We ran r²SCAN on the ruthenium(10-11) surface and found that its surface formation energy is 3.2 J/m².
When the face-centered cubic thorium(111) surface is calculated with r²SCAN, the surface formation energy is 1.1 J/m².
We ran r²SCAN on the CuGe2P3(001) surface (Cc, No. 9) (remark: may be polar) and found that its surface formation energy is 0.9 J/m².
We ran r²SCAN on the (10-13) surface plane of Y-Cu-Sn compound YCuSn (P63mc, No. 186) and found that its surface formation energy is 1.3 J/m².
When the (11-20) surface of LiNdSeS (R3m) is calculated with r²SCAN, the surface formation energy is 0.8 J/m².
When the L12 InMg3(111) surface is calculated with r²SCAN, the surface formation energy is 0.6 J/m².